Computed values

| Compound | Space group | System | Theory | Remark | Result |
|---|---|---|---|---|---|
| CuIr4La2P3 | P-4m2 | Lu at the La position (LuLa), 1 in 6 | r2SCAN-L | - | mean density of states in a window of roughly ±0.4 eV centred on E_F 0.406 states/eV per atom |
| Al4IrNiRh2 | R-3m | - | PBEsol | doubtful: the cell is unstable against strain in DFT | C11 317.7 GPa; C12 177.6 GPa; C13 126.8 GPa; C33 371.7 GPa; C44 0.21 GPa |
| Y3Cu2Ga9 | C2/m | Sn substituting for Ga (6-fold site), 1 in 18 | HSE06 | - | mean density of states in a window of roughly ±0.4 eV centred on E_F 0.268 states/eV per atom |
| Al4As7In3 | Cm | O at the As position (OAs) (site 1 of 7), 1 in 21 | PBEsol | doubtful: the moment doesn't fit the electron count, so bands are partly filled on this k-mesh | total spin magnetic moment of the cell 0.636 μ_B; maximum site-projected spin moment 0.062 μ_B |
| (110) ordered AgCl0.5Br0.5 surface | Fmm2 | 8.1 Å film | PBEsol | - | VBM depth below vacuum 5.89 eV |
| (100) CCr2Si2Y2 surface | C2/m | 8.5 Å film | r2SCAN | - | mean density of states in a window of roughly ±0.2 eV centred on E_F 0.493 states/eV per atom; spin polarization near E_F 30.23 % |
| Co3InY3 | Cmcm | Sn at the In position (SnIn), 1 in 6 | r2SCAN | - | energy of substitution -0.50 eV |
| CoCu | R3m | Ni substituting for Co (site 1 of 4), 25% Ni | r2SCAN | - | unit-cell edge length a 2.480 Å; length of lattice vector c 50.20 Å; average nearest-neighbor distance at the 12-coordinate dopant site 2.485 Å; relative change in mean atomic volume -0.128 % |
| Fe13Si3 | Pm-3m | neutral C in an interstitial position (C_i), 32-atom cell, Fe-rich | HSE06 | doubtful: it includes the strain energy of another functional's geometry | E_f 3.21 eV |
| Cd3S3Te2Zn2 | Cm | Hg at the Cd position (HgCd) (site 2 of 3), 1 in 9 | HSE06 | doubtful: it includes the strain energy of another functional's geometry | energy of substitution 0.94 eV |
| NiAs-type scandium monotelluride | P6_3/mmc | Mg at the Sc position (MgSc), 5.56% Mg | r2SCAN | - | unit-cell edge length a 4.181 Å; length of lattice vector c 6.834 Å; average nearest-neighbor distance at the 6-coordinate dopant site 2.946 Å; relative change in mean atomic volume 0.222 % |
| Al2OTi6 | - | slab model of the (0001) surface, about 9 Å thick (on the ordered crystal's own axes), with Zr for the outermost Ti | PBEsol | - | spin polarization near E_F 12.85 % |
| AsGaPt5 | P4/mmm | Ge at the As position (GeAs), 1 in 4 | LDA (VWN) | - | mean density of states in a window of roughly ±0.4 eV centred on E_F 0.291 states/eV per atom |
| Cd2HgMg2Te5 | C2 | neutral Te on the Cd site (TeCd), 30-atom cell | AK13 | - | calculated widest DOS gap near the Fermi level E_F 1.385 eV; calculated energy of the lowest unoccupied state relative to the highest occupied state 1.385 eV |
| ZnAl2SeTe3 | P1 | - | HSEsol | - | calculated electronic band gap 2.39 eV |
| (101) Ir4NiW5 surface | P4/mmm | 10.8 Å film | PBEsol | - | WF 4.57 eV |